Computed values

## CCC(ads) on Ru(10-11)
rev-vdW-DF2 results
remark: this method missed its lab check
ΔE_form (ref. CH4(g) and H2(g)): 3.75 eV